First-principles data

At the DFT-PBE level, the (11-20) surface of Bi1 Li2 Nb1 O6 (R-3) (7.9 Å slab) shows a mean distance to the nearest neighbour of 1.950 Å, a distance between the film's outermost nuclei of 7.238 Å and a shortest distance between two atoms of 1.775 Å.
According to DFT-PBEsol, the (110) surface of Co1 Ni1 (P4/mmm) (6.9 Å slab) has a mean distance to the nearest neighbour of 2.391 Å, a distance between the film's outermost nuclei of 5.103 Å and a shortest distance between two atoms of 2.381 Å.